First-principles data

LDA gives Ti2CoN (Cmcm) (remark: doubtful: it includes the strain energy of another functional's geometry) a heat of formation of -1.23 eV per atom.